Calculated properties

With rev-vdW-DF2, we obtain for a 2D slab of MnGa2S4 [R3m, no. 160] (layer count 1) a mean nearest-neighbour distance of 2.317 angstrom, a vertical height h between the lowest and highest atoms of 9.197 angstrom and a lattice parameter along the a axis of 3.666 angstrom.
With DFT-PBEsol, we obtain for the (100) surface of UCoAs2 [P4/nmm] (5.9 Å film) a mean nearest-neighbour distance of 2.529 angstrom, a slab thickness between the outermost nuclei of 4.184 angstrom and a separation of the closest pair of atoms of 2.284 angstrom.
With DFT-r2SCAN, we obtain for the (100) surface of La2Y2Ge2O [I4/mmm] (9.1 Å film) a mean nearest-neighbour distance of 2.680 angstrom, a slab thickness between the outermost nuclei of 8.024 angstrom and a separation of the closest pair of atoms of 2.209 angstrom.
Calculations on the (100) Zr4NiGa surface [I422, no. 97] (13.3-Å-thick slab) with DFT-r2SCAN yield a mean nearest-neighbour distance of 2.696 angstrom, a slab thickness between the outermost nuclei of 11.72 angstrom and a separation of the closest pair of atoms of 2.572 angstrom.
With DFT-r2SCAN, we obtain for the (10-10) LuRe2 surface [P63/mmc, no. 194] (13.8-Å-thick slab) a mean nearest-neighbour distance of 2.718 angstrom, a slab thickness between the outermost nuclei of 12.40 angstrom and a separation of the closest pair of atoms of 2.494 angstrom.
Calculations on the (001) surface of YZr5Zn6 [Immm] (7.1 Å film) with DFT-r2SCAN yield a mean nearest-neighbour distance of 2.871 angstrom, a slab thickness between the outermost nuclei of 4.934 angstrom and a separation of the closest pair of atoms of 2.786 angstrom.
With DFT-PBEsol, we obtain for the (0001) FeRh4Si2 surface [R-3m, no. 166] (19.9-Å-thick slab) a mean nearest-neighbour distance of 2.428 angstrom, a slab thickness between the outermost nuclei of 18.06 angstrom and a separation of the closest pair of atoms of 2.393 angstrom.
Calculations on the (100) surface of VNi5 [Cmmm] (5.2 Å film) with DFT-r2SCAN yield a mean nearest-neighbour distance of 2.405 angstrom, a slab thickness between the outermost nuclei of 3.518 angstrom and a separation of the closest pair of atoms of 2.372 angstrom.